orthorhombic MnCeRbTe3 (space group No. 63) | r²SCAN+rVV10 | electron effective mass mn* (density of states) 18 m0 | electron effective density of states (Nc) at room temperature 1.9e+21 cm⁻³ | E(next same-spin CB) − E(lowest CB) 0.00 eV | density-of-states mass md* for holes 27 m0 | valence-band effective DOS at room temperature 3.6e+21 cm⁻³ | spacing between the uppermost valence band and the next one of like spin 0.00 eV
triclinic C16H26Cl4N2O8Pt (space group No. 2) | r²SCAN+rVV10 | bulk modulus 18 GPa
tetragonal Mn3Ge | DFT (r2SCAN) | wavelength of the dip in R(λ) 410 nm | minimum reflectance of the dip 47 %
Ba2Au2Zn3 (space group C2/m) | DFT (r2SCAN) | average Bader volume per Ba atom 28.9 Å^3 | average Bader volume per Au atom 28.1 Å^3 | average Bader volume per Zn atom 20.2 Å^3
monoclinic Cs4GeTe6 (space group No. 14) | r²SCAN+rVV10 shifted to the HSE06 gap | calculated optical absorption onset relative to Eg 0.07 eV | E_onset (direct absorption, α = 10/μm) 2.08 eV | coefficient of direct absorption for 589 nm light 11 per μm | ideal PCE at 0.5 μm absorber thickness (direct transitions only) 26.9 %
monoclinic CuPbK2Cl6 (space group No. 14) | r²SCAN+U+rVV10 | Cu–Cl nearest-neighbor distance 2.28 Å | Pb–Cl nearest-neighbor distance 2.82 Å | K–Cl nearest-neighbor distance 3.10 Å
hexagonal Ti10Si3As3 (space group No. 189) | DFT (r2SCAN) | L* (CIELAB colour) 77 | a* value -4 | b* coordinate in CIELAB colour space 5 | CIELAB chroma 6
rhombohedral InSc3Li4S8 (space group No. 166) | DFT (r2SCAN) | unsigned quadrupole coupling constant (QCC) of In 4.47 MHz | position of the highest-frequency peak in the indium NQR spectrum 0.744 MHz